- SeTe2Zn3 [C222]: Stillinger-Weber (force field) (remark: doubtful: it relaxed to a cell whose proportions differ from the given one's by over 8%; without LO-TO splitting) highest phonon wavenumber at q = 0 (without LO–TO splitting) 272 1/cm